amorphous phase of InGaZnO4 (270 K/ps quench), O atom (bonded to 1 Ga and 2 Zn at 1.84 to 1.92 Å), defect-free, melt-quenched sample 1 | r2SCAN with semicore states (remark: such values missed their lab check; a learned potential made the glass) | ¹⁷O quadrupolar coupling constant C_Q 4.82 MHz
amorphous InGaZnO_x (In/Ga/Zn molar ratio 4/2/3), O atom (bonded to 2 In and 2 Zn; 3.18 Å from the defect) at interstitial H (charge +1; as a hydroxyl; nearest metals Zn at 2.3 Å, In at 2.6 Å, In at 2.6 Å, Zn at 2.6 Å and In at 3.0 Å) | LAK on r2SCAN geometries (remark: such values missed their lab check; a learned potential made the glass; the structure isn't a minimum in HSE06; includes a lasting rearrangement of the glass) | ¹⁷O quadrupolar coupling constant C_Q -2.47 MHz
amorphous InGaZnO_x (In/Ga/Zn molar ratio 3/1/2), O atom (bonded to 1 In, 1 Ga and 1 Zn at 1.84 to 2.09 Å), defect-free, melt-quenched sample 1 | r2SCAN with semicore states (remark: such values missed their lab check; a learned potential made the glass) | ¹⁷O quadrupolar coupling constant C_Q 5.55 MHz